Computed values

## rocksalt yttrium monotelluride, DFT-r2SCAN optimised crystal structure
GGA-PBEsol results
remark: without dispersion, so weakly bound layers or chains may lie too far apart; the lattice has imaginary phonons at 295 K in one or more functionals
⟨v_F⟩: 7.92 ×10⁵ m/s

## orthorhombic Sr-Ag compound SrAg in No. 62, structure optimized with r2SCAN, axes chosen so that a > c > b
r²SCAN results
⟨v_F⟩: 5.39 ×10⁵ m/s

## half-Heusler magnesium silver antimonide, DFT-r2SCAN optimised crystal structure
r²SCAN results
remark: without dispersion, so weakly bound layers or chains may lie too far apart
⟨v_F⟩: 6.66 ×10⁵ m/s

## L21 Cu2ScAl, DFT-r2SCAN optimised crystal structure
HSE results
⟨v_F⟩: 7.77 ×10⁵ m/s

## orthorhombic Li-La-Sn compound LiLaSn2 in No. 63, r²SCAN geometry, c < a < b setting
HSE results
⟨v_F⟩: 7.94 ×10⁵ m/s

## hexagonal tin tantalum sulfide SnTa3S6 in No. 193, DFT-r2SCAN optimised crystal structure
GGA-PBEsol results
⟨v_F⟩: 4.13 ×10⁵ m/s

## orthorhombic calcium silver silicide Ca2AgSi3 in No. 69, structure optimized with r2SCAN, axes chosen so that c > b > a
GGA-PBEsol results
⟨v_F⟩: 4.61 ×10⁵ m/s

## tetragonal palladium zinc phosphide Pd5ZnP in No. 123, DFT-r2SCAN optimised crystal structure
r2SCAN+SOC results
⟨v_F⟩: 6.63 ×10⁵ m/s

## ε-Au3In, r²SCAN geometry, a < c < b setting
r2SCAN+SOC results
⟨v_F⟩: 12.4 ×10⁵ m/s

## orthorhombic lanthanum aluminum bromide La4Al5Br2 in No. 65, r²SCAN geometry, c < a < b setting
LAK results
⟨v_F⟩: 3.41 ×10⁵ m/s

## ThSi2-type barium digermanide, DFT-r2SCAN optimised crystal structure
HSE results
⟨v_F⟩: 5.55 ×10⁵ m/s

## orthorhombic barium ruthenium germanide BaRu2Ge2 in No. 70, structure optimized with r2SCAN, axes chosen so that c > b > a
r2SCAN+SOC results
⟨v_F⟩: 3.06 ×10⁵ m/s

## tetragonal Ni8Bi8SI in No. 75, DFT-r2SCAN optimised crystal structure
r2SCAN+SOC results
⟨v_F⟩: 2.93 ×10⁵ m/s

## rocksalt nickel hydride, DFT-r2SCAN optimised crystal structure
LAK results
⟨v_F⟩: 4.80 ×10⁵ m/s

## LuAgSi in P-62m, r2SCAN structure
GGA-PBEsol results
⟨v_F⟩: 3.96 ×10⁵ m/s

## La2Rh2In in P4/mbm, r2SCAN structure
r2SCAN+SOC results
⟨v_F⟩: 3.67 ×10⁵ m/s